Calculated properties

MnRh₂S₄ [Fd3̄m, no. 227] was studied in DFT-r2SCAN, where its nearest neighbours (Rh–S) equals 2.38 Å and its nearest neighbours (Mn–S) equals 2.40 Å.

Nb₂Se [C2/m, no. 12] was studied in DFT-r2SCAN, where its nearest neighbours (Nb–Se) equals 2.63 Å.

BaMo₆Se₆ [P6̄, no. 174] was studied in DFT-r2SCAN, where its nearest neighbours (Mo–Se) equals 2.62 Å and its nearest neighbours (Ba–Se) equals 3.41 Å.

YBi₂Cu₂O₄Se₂ [I4/mmm, no. 139] was studied in DFT-r2SCAN, where its nearest neighbours (Bi–O) equals 2.23 Å, its nearest neighbours (Y–O) equals 2.37 Å and its nearest neighbours (Cu–Se) equals 2.45 Å.

Ca₂TeO₅ [C2/c, no. 15] was studied in DFT-r2SCAN, where its nearest neighbours (Te–O) equals 1.88 Å and its nearest neighbours (Ca–O) equals 2.28 Å.

Within r2SCAN+rVV10, Cs2NaSmCl6 [Fm-3m] is found to have a nearest neighbours (Sm–Cl) of 2.67 Å, a nearest neighbours (Na–Cl) of 2.70 Å and a nearest neighbours (Cs–Cl) of 3.80 Å.

Within DFT-r2SCAN, eta-Nb₃Cr₃C is found to have a nearest neighbours (Nb–C) of 2.18 Å and a nearest neighbours (Cr–Cr) of 2.46 Å.

Within DFT-r2SCAN, pyrochlore Tb₂Ti₂O₇ is found to have a nearest neighbours (Ti–O) of 1.96 Å and a nearest neighbours (Tb–O) of 2.19 Å.